Calculated properties

Formula, System, Method, Nearest-neighbour distance from adsorbate Rh to surface Rh [Å], Minimum bond length from adsorbed-species carbon to surface rhodium [Å], Minimum bond length from adsorbed-species oxygen to surface rhodium [Å], d_max(Rh-C) within the adsorbate [Å], max. C-C bond length (adsorbate) [Å], d_max(Rh-O) within the adsorbate [Å]
Rh(C2H4)2(acac) adsorbed on Rh(211) precovered with 11.2 B per nm², "1.78 nm² cell, acac: acetylacetonate", rev-vdW-DF2, 2.88, 2.16, 2.10, 2.14, 1.52, 2.10